{"formula": "Ag solute atom at the [1-10]-axis Σ11 symmetric tilt CSL boundary on the (332) plane of fcc Cu", "case": "A = 1.20 nm² per solute", "xc": "PBEsol", "remark": "the same calculation in r2SCAN missed its lab check", "energy change on moving the solute from a substitutional site in bulk Cu to the most stable segregation site [eV]": -0.45}